At the r²SCAN with hybrid band edges level, amorphous Ti0.7Si0.3O2 on GaN (remark: a learned potential made the glass; this method failed a lab check: barrier for electrons) shows an electron tunneling barrier of 1.27 eV.